Formula & Space group & Functional & Remark & Energy of mixing from LiSr4Ta3O12 and LiSr4Nb3O12 in the Im-3m structure [meV/atom] \\
\hline
LiSr4TaNb2O12 & I4/mmm & DFT (PBEsol) & doubtful: the cell and its end members may not have kept one structure & -0.270 \\